compound & symmetry & system & functional & calculated lowest direct bandgap [eV] \\
\hline
HfSiO$_{4}$ & Fmmm & ε_[010] = -0.8%, uniaxial & GGA-PBEsol & 4.409 \\